{"compound": "the reaction BHBr* → BBr* + H* on Mo(110)", "method": "harmonic transition-state theory on optB88-vdW//rev-vdW-DF2", "remark": "the same calculation in rev-vdW-DF2 missed its lab check on barriers", "log10 of the rate constant of the forward reaction in s⁻¹ at 200 °C": 9.9, "log10 of the rate constant of the forward reaction in s⁻¹ at 300 °C": 10.5, "log10 of the rate constant of the forward reaction in s⁻¹ at 400 °C": 10.9, "base-10 logarithm of the per-site reverse rate constant in s⁻¹ at 300 °C and unit coverages": 9.9}
{"compound": "Cp(ads) → cyclo[CCHCHCHCH](ads) + H(ads) on the Ru(0001) surface", "method": "harmonic transition-state theory on optB88-vdW//rev-vdW-DF2", "remark": "the same calculation in rev-vdW-DF2 missed its lab check on barriers", "log10 of the rate constant of the forward reaction in s⁻¹ at 200 °C": 4.3, "log10 of the rate constant of the forward reaction in s⁻¹ at 300 °C": 5.9, "log10 of the rate constant of the forward reaction in s⁻¹ at 400 °C": 7.0, "base-10 logarithm of the per-site reverse rate constant in s⁻¹ at 300 °C and unit coverages": 8.6}